Crystal & Case & Method & Remark & Result \\
\hline
near-interface Ge vacancy in Al2O3/Ge(001) & 4-fold Ge-coordinated site in Ge, 4.7 Å away from interface 1, where the upper Ge(001) face meets Al2O3 & HSE06 & one site in one model; a metastable level; not converged with the cell's size; this method missed its lab check & vertical level above valence band of Ge (charge 0 to -1) 0.16 eV; relaxation energy after the vertical transition (charge 0 to -1) 0.10 eV; vertical level above valence band of Ge (charge -1 to 0) -0.03 eV; relaxation energy after the vertical transition (charge -1 to 0) 0.09 eV; mass-weighted displacement ΔQ between the charge states (0/-1) 3.4 amu^½ Å \\
oxygen vacancy near the HfO2/Ge(001) interface & 0.4 Å into the amorphous HfO2 from interface 1, the upper (001) face of Ge against HfO2, at a site bonded to 2 Ge + 1 Hf & HSE06 & one site in one model; one charge is only metastable; a nearby site is lower; a lower state of another sort isn't counted; includes a wider rearrangement of the stack; the carrier is trapped on other atoms nearby; a lower structure may be missing; a broken-symmetry spin state; this method missed its lab check & vertical level above valence band of Ge (charge +2 to +1) 0.28 eV; relaxation energy after the vertical transition (charge +2 to +1) 0.39 eV; mass-weighted displacement ΔQ between the charge states (+2/+1) 5.1 amu^½ Å \\